DFT results

[DFT (r2SCAN)] RhSi [Pnma], Sn migration by the interstitial mechanism, axes b < a < c: Bader charge on Sn in the most stable configuration = 0.76 e, magnetic moment of Sn in the lowest-energy state = 0 μ_B, defect relaxation volume in the ground state = 24.3 Å3, d_min(Sn-Rh) in the lowest-energy configuration = 2.56 angstrom, d_min(Sn-Si) in the lowest-energy configuration = 2.78 angstrom
[r2SCAN with a full core hole] non-crystalline Ga-Zn oxide of metal composition Ga:Zn = 5:1, O atom (neighbours Ga at 1.79 Å (which has 4 O), Ga at 1.93 Å (5 O), Zn at 2.00 Å (4 O)), defect-free, quenched sample 8, 1 eV broadening, energy scale calibrated to ZnO's measured peak (remark: not checked against measurements; a learned potential made the glass): cross section at the 1st of 4 maxima in the O K-edge NEXAFS spectrum = 1.20 Mb, σ_peak (O K-edge, 2nd of 4 peaks) = 0.96 Mb, O K-edge XANES peak cross-section (peak 3 of 4) = 0.54 Mb, photoabsorption cross-section σ at O K-edge peak 4 of 4 = 0.51 Mb
[r2SCAN+rVV10 on r2SCAN geometries] amorphous Si₃N₄ bearing NH₂ and NH, reconstructed and then loaded with 3.4 HCl per square nanometre, recoil ejection of NH3 from the surface, kick along the outward normal to the group NH3 as a whole, which has 1 N-Si bond to the surface and whose N lies 2.00 Å below the highest atom, 1.16 nm² cell at 0 K (remark: not checked against measurements; a learned potential made the glass): neutral NH₃ removal energy at frozen geometry = 3.77 eV
[HSE06 on r2SCAN geometries] elemental silicon [Fd3̄m], Zn interstitial at the 90° Shockley partial dislocation, Burgers vector 1/6⟨112⟩, line along ⟨110⟩, glide plane (111), core structure: glide set, with the single-period reconstruction, one defect per 15.4 Å of line (remark: the same calculation in r2SCAN missed its lab check; the clean core has a lower form, which was corrected for): binding energy to the dislocation (positive = attractive) at a Fermi level 0.1 eV above the VBM = 0.60 eV, binding energy to the dislocation (positive = attractive) at a Fermi level 0.98 eV above the VBM = 1.04 eV
[PBEsol ΔSCF on r2SCAN geometries] ZrSiO4 [I41/amd], N on O's site next to N on O's site, charge 0, atom: N with 1 N at 1.52 Å, 1 Si at 1.74 Å and 2 Zr at 2.24 to 2.27 Å, part of the defect (remark: such values missed their lab check): N 1s BE shift referenced to the nitrogen-on-oxygen defect with charge -1 = 2.72 eV
[DFT (r2SCAN)] non-crystalline Ga-Zn oxide of metal composition Ga:Zn = 1:2, O atom (bonded to 1 Ga and 2 Zn; 2.77 Å from the defect) at an O vacancy (charge +2; the missing O was bonded to 2 Ga and 2 Zn; nearest metals Zn at 2.1 Å, Ga at 2.5 Å, Ga at 2.6 Å, Ga at 2.6 Å and Zn at 2.7 Å) (remark: not checked against measurements; a learned potential made the glass; without the cell's charged background, about 0.2 eV higher per unit of positive charge; with the core hole its sign may differ): O 1s binding energy shift without final-state effects, relative to the O average in the defect-free film = -0.55 eV, O 1s binding energy shift in the initial-state approximation, relative to the same atom without the defect = -0.25 eV
[DFT (PBEsol)] single adatom of Rh on a one-layer-thick WS₂ sheet (remark: the same calculation in r2SCAN+rVV10 missed its lab check on metal adatoms): atomic adsorption energy with respect to the isolated atom (negative means binding) = -3.569 eV
[RPBE ΔSCF on r2SCAN+rVV10 geometries] O-precovered Ru(0001) (0.25 ML, hcp sites, 2×2), C atom (in C6H14NSi; bonded to 3 H and C; one of 4 alike) of reacted SiH3(NiPr2) (split into C6H14NSi (on O and Ru) and 3 × H (on Ru)), coverage 0.99 per nm² (remark: not checked against measurements; other products may be lower; the hole is probably overscreened in this small cell): work-function-corrected C 1s BE shift (adsorbate-free surface Φ added) relative to C bonded to 3 H and C in gas-phase SiH₃(NiPr₂) = -0.63 eV
[r2SCAN-D4/SMD//B3LYP-D4] the aqueous cleavage of the Si-C bond of SiF3-CH2CH2SiH3 (a cluster model of SiC or SiCO) by OH⁻, 3 further explicit waters, etchant at 1 mol/L, an alternative to the lowest path found, associative path (remark: this method missed its lab check; rough, as a constrained structure stands in for a saddle): ΔG‡ at 25 °C (maximum rise in G from the reactants or any prior minimum) = 130.7 kJ/mol
[hybrid DFT (HSE06)] wurtzite gallium(III) nitride, calcium–aluminum complex (Ca_{Ga}–Al_{Ga}), charge +1, spin 1, about C1 symmetry, nucleus: N with 3 Ga at 1.96 to 1.98 Å and 1 Ca at 2.27 Å, with the most spin: ¹⁴N isotropic hyperfine coupling constant = 13.5 MHz, dipolar hyperfine coupling T of ¹⁴N (A∥ = A_iso + 2T) = 17.7 MHz, ¹⁴N nuclear quadrupole coupling constant = 4.00 MHz, EFG asymmetry parameter η = 0.01, atomic spin population (Voronoi partitioning) = 0.752 electrons, PAW-sphere s spin population of the atom = 0.019 electrons
[DFT (r2SCAN)] ferroelectric LN, substitutional erbium on the niobium site (Er_{Nb}): QTAIM charge of the Er atom with the defect in the 0 charge state = 2.22 e, QTAIM charge of the Er atom with the defect in the -2 charge state = 2.19 e
[r2SCAN molecular dynamics] amorphous Al₂O₃ with fluorine, reconstructed, one impact of a neutral 35 eV Ar atom, incident along the normal, on a line that passes 1.32 Å from F 0.7 Å above the top and 1.45 Å from Al 0.5 Å below the top, slab at 0 K (remark: not checked against measurements; one trajectory, not a mean; a learned potential made the glass): Ar kinetic energy after reflection = 3.12 eV, final-to-initial energy ratio of scattered Ar = 8.9 %, off-normal exit angle of the reflected Ar projectile = 7 deg, scattering angle θ of reflected argon (from the direction of incidence) = 173 deg
[hybrid DFT (HSE06)] c-boron nitride, substitutional manganese on the boron site (Mn_{B}), charge -1, spin 5/2, about Td symmetry, nucleus: N with 3 B at 1.50 Å and 1 Mn at 1.86 Å, 1.86 Å from the atom with the most spin, mean of 4 alike: site-projected net spin of p character (PAW sphere) = 0.032 electrons
[hybrid DFT (HSE06)] ordered In₀.₂₅Al₀.₇₅P [P4̄3m], substitutional cadmium on the aluminum site (Cd_{Al}), an ordered alloy, with the pure elements as reservoirs (remark: not checked against measurements): formation energy with the Fermi level at midgap = 1.56 eV, ground-state defect charge for EF − EV = Eg/2 = -1 e, defect formation energy of the +1 charge state for EF at the valence band edge = 2.33 eV, defect formation energy of the 0 charge state for EF at the valence band edge = 2.45 eV, defect formation energy of the -1 charge state for EF at the valence band edge = 2.76 eV
[DFT (PBEsol)] molybdenum [Im3̄m], randomly distributed substitutional Sb on Mo sites, 3.0 per 100 lattice sites: d_min(Sb–Sb) = 2.97 angstrom, shortest Sb–Mo distance = 2.69 angstrom, d_min(Mo–Mo) = 2.59 angstrom
[HSE06 ΔSCF on r2SCAN+rVV10 geometries] hydroxylated monoclinic ZrO₂(1̄11) surface (4.5 bridging OH/nm²), N atom (in C4H12HfN2; bonded to 2 C and Hf; accepting an H bond from O) of the adsorbed product of the step O-H* + O-Hf(NMe2)3* → (O)2Hf(NMe2)2* + HNMe2 (earlier: Hf(NMe2)4 binds at O-H and loses NMe2 as HNMe2), coverage 0.75 per nm² (remark: its lab check passed, but had no case like this; the product may have lower forms): EB(N 1s) (adsorbate-free surface E_vac = 0, calibrated to one experimental line) = 402.37 eV
[PBEsol ΔSCF on r2SCAN+rVV10 geometries] hydroxylated α-cristobalite SiO₂(101) (single silanols, 4.9 OH/nm²), C atom (in CH6AlN2; bonded to 3 H and Al) of the adsorbed product of the step O-AlMe2* + N2H4 → O-AlMe(NHNH2)* + CH4 (earlier: AlMe3 monomer binds at O-H and loses Me as CH4), coverage 0.61 per nm² (remark: not checked against measurements; the product may have lower forms): C 1s core-level shift with respect to C bound to 3 H and Al in gaseous TMA = -0.14 eV
[r2SCAN ΔSCF] non-crystalline In-Ga oxide of metal composition In:Ga = 1:2, Ga atom (neighbours O at 1.84, 1.86, 1.88 and 1.91 Å; nearest metal In at 2.94 Å; 2.38 Å from the defect) at interstitial H (charge +1; as a hydroxyl; nearest metals Ga at 2.4 Å, Ga at 2.5 Å, In at 2.5 Å, Ga at 2.6 Å and In at 2.8 Å) (remark: not checked against measurements; a learned potential made the glass; without the cell's charged background, about 0.2 eV higher per unit of positive charge): Ga 2p BE shift vs. mean Ga BE of the defect-free film = 0.57 eV
[hybrid DFT (HSE06)] rutile stannic oxide [P4₂/mnm], substitutional zinc on the tin site (Zn_{Sn}), charge +2, spin 2, about C2v symmetry, nucleus: Sn with 6 O at 2.00 to 2.16 Å, 2.16 Å from the atom with the most spin, mean of 2 alike (remark: a lower, rearranged state exists; the isotropic part lacks core polarization): A(¹¹⁹Sn) principal value (smallest in magnitude) = 35.1 MHz, intermediate-magnitude principal value of the ¹¹⁹Sn hyperfine tensor = 36.7 MHz, largest-magnitude ¹¹⁹Sn A-tensor principal component = 40.6 MHz
[rev-vdW-DF2] CH₃OH* → CH₃O* + H* on Ir(111) with 2.5 Me-amd per nm², 1.61 nm² cell, Me-amd: N,N'-dimethylacetamidinate (remark: this method missed its lab check on clean surfaces' barriers; it binds differently on the clean surface; the clean surface's cell may differ in width): ETS(covered) − ETS(clean), both relative to the gas phase = -0.02 eV
[DFT (r2SCAN)] ZB indium(III) phosphide, phosphorus–phosphorus complex (P_{In}–P_{In}), charge 0, atom: P with 3 In at 2.52 to 2.53 Å, 2.2 Å from the defect: QTAIM atomic charge of P in the ground state = -0.72 e, Bader charge difference Δq of P (defective minus pristine crystal) = 0.10 e
[r2SCAN+rVV10] polar orthorhombic ZrO₂ with Ti substituting for 12.5% of the cations, clamped to the polar phase's (111) plane at +2% biaxial strain, in its own lowest orientation, one quasi-random Zr28Ti4O64 cell (remark: the best-oriented polar phase is strongly distorted): average Bader charge per Ti atom = 2.36 e, average Bader charge per Zr atom = 2.69 e, average Bader charge per O atom = -1.32 e
[r2SCAN+rVV10] C-type (bixbyite) Y₂O₃(111) without adsorbates, F atom (in C5HF6O2; bonded to C, and to Y of the surface) of reacted hexafluoroacetylacetone (enol) (split into C5HF6O2 (on Y) and H (on O)), coverage 0.52 per nm² (remark: other products may be lower): r(F-C) = 1.38 angstrom, distance from adsorbate F to the bonded surface Y atom = 2.71 angstrom, vertical offset Δz from the highest non-H atom of the pre-adsorption surface = 1.4 angstrom
[r2SCAN+rVV10] B3 aluminium antimonide, substitutional gadolinium on the aluminum site (Gd_{Al}) (remark: this charge state isn't settled): QTAIM charge of the Gd atom with the defect in the 0 charge state = 1.55 e, QTAIM charge of the Gd atom with the defect in the -1 charge state = 1.36 e